Computed values

crystal & symmetry & system & method & remark & result \\
\hline
clean MgO(100) & - & C atom (bonded to 3 H and Al; one of 2 alike) of intact adsorbed AlMe3, coverage 0.71 per nm² & r2SCAN on r2SCAN+rVV10 geometries & - & Bader charge of C (ground state) -0.74 e; Bader charge of C (with the core hole, counting its charge) -1.35 e; adsorbate's gain of Bader electrons with the core hole (which overstates the charge transfer) 0.10 \\
the aqueous reaction H2O2 + [Si(OH)3(OAl(OH)3)]⁻ → [Al(OH)3(OOH)]⁻ + Si(OH)4 & - & undissociated molecules at 1 mol/L in pure water, no explicit solvent & ωB97M-V/C-PCM//B3LYP-D4 & checked against only a few measurements & Gibbs energy of reaction at 25 °C 34.4 kJ/mol \\
polar orthorhombic (Pca21) HfO2 with Mg on 6.25% of the cation sites and compensating vacancies on 3.12% of the O sites & - & (001) film at +2% biaxial strain, one quasi-random Hf30Mg2O62 cell, single domain, axis 1 the long one and 3 along the polarization as counted from fluorite & r2SCAN & not checked against measurements & piezoelectric constant e33 -1.39 C/m²; piezoelectric constant e31 -2.49 C/m²; piezoelectric constant e32 -1.44 C/m²; piezoelectric constant e15 -0.41 C/m²; piezoelectric constant e24 0.41 C/m² \\
rutile TiO2 with 1 Mg for Ti and 1 W for Ti in 8 formula units & - & lowest arrangement found, stress-free, space group P1 & DD-PBE0 on r2SCAN+rVV10 geometries & not checked against measurements & calculated band gap 3.27 eV \\
the gas-phase dissociation TaO(OMe) → TaO + OCH3 & - & - & ωB97M-V//ωB97X-D3(BJ) & not checked against measurements; spin-contaminated & bond dissociation energy at 0 K 4.54 eV \\
B-Nb2O5 & C2/c & Ge on Nb's site & DD-RSH-CAM & this method missed its lab check & highest stable charge 1 e; lowest stable charge -1 e \\
pristine TiO2-terminated (001) facet of SrTiO3 in its tetragonal phase & - & etch step CH3Cl(g) → CH3 (on 1 O) + Cl (on 1 Ti) (CH3Cl breaking its C-Cl bond), 1.21 nm² cell & transition-state theory on r2SCAN+rVV10 & not checked against measurements & log10 of the rate of crossing the barrier in s⁻¹ (from the gas at 1 Torr, per free site, 25 °C) -10.7; log10 of the rate of crossing the barrier in s⁻¹ (from the gas at 1 Torr, per free site, 250 °C) -5.6; log10 of the rate of crossing the barrier in s⁻¹ (from the gas at 1 Torr, per free site, 600 °C) -2.7; log10 of the rate constant of crossing the barrier in s⁻¹ (from the adsorbed state, 25 °C) -10.3; log10 of the rate constant of crossing the barrier in s⁻¹ (from the adsorbed state, 250 °C) -0.9; log10 of the rate constant of crossing the barrier in s⁻¹ (from the adsorbed state, 600 °C) 4.2 \\
h-BN & P63/mmc & C on N's site, at the measured lattice, charge 0, spin 1/2, about D3h symmetry, nucleus: B with 2 N at 1.44 Å and 1 C at 1.51 Å, 1.51 Å from the atom with the most spin, mean of 3 alike & r2SCAN on HSE06 geometries & in a test radical the isotropic part was over 25% off the all-electron value & isotropic ¹¹B hyperfine coupling a -20.9 MHz; axial ¹¹B hyperfine coupling b (A∥ = a + 2b) -1.99 MHz \\
amorphous phase of In-Ga-Zn-O with 1:1:4 cation stoichiometry & - & O atom (bonded to 1 Ga and 2 Zn at 1.82 to 1.94 Å), defect-free, quenched sample 3 & r2SCAN & such values missed their lab check; a learned potential made the glass & quadrupole coupling C_Q of ¹⁷O 4.06 MHz; field-gradient asymmetry η 0.32 \\
w-GaN:Y with Y at 16.7% of cation sites & - & (0001) film at -3% biaxial strain, one quasi-random Ga40Y8N48 cell, lowest unconstrained path found for polarization reversal in 48 formula units & LDA & not checked against measurements & switching barrier 100.0 meV per formula unit \\
pristine ruthenium (0001) substrate & - & C atom (in C4H11OSi; bonded to 3 H and Si, and to Ru of the surface) of reacted SiMe3(OEt) (split into C4H11OSi (on Ru) and CH3 (on Ru)), coverage 0.99 per nm² & r2SCAN ΔSCF on r2SCAN+rVV10 geometries & its lab check passed, but had no case like this; other products may be lower & core-level C 1s binding energy (from the Fermi level, calibrated to one measured line) 283.55 eV \\
amorphous SiOCN containing 11 atomic percent hydrogen (modeled as Si40O40N18C10H14) & - & one CH4 molecule, at one cell's bottleneck, in a ring of 8 Si, 1 C, 2 N and 5 O atoms, centred 2.04 Å from the nearest atom of the undisturbed glass, closest contact H to H 1.89 Å & r2SCAN+rVV10 & not checked against measurements; the glass is a bond-switching model & barrier to permeation (highest point of the easiest path through the glass, relative to the free gas) 0.54 eV; barrier to diffusion (highest point of the easiest path through the glass, relative to the lowest site) 0.88 eV; zero-point correction to the barrier to permeation 0.12 eV \\